DFT results

GGA-PBEsol predicts that the (110) surface of TiTaMoCo [F-43m] (8.7 Å film) has an electronic density of states near the Fermi level (within about 0.2 eV) of 0.852 states/eV per atom. LDA gives the (10-11) surface of Mg3Au2Ag2 [R-3m] (11.7 Å film) an electronic density of states near the Fermi level (within about 0.2 eV) of 0.356 states/eV per atom.